When Li2InNiF8 [Cmmm] (at 3 GPa) is calculated with DFT (PBEsol), the largest local spin magnetic moment μ_spin is 0.790 μ_B.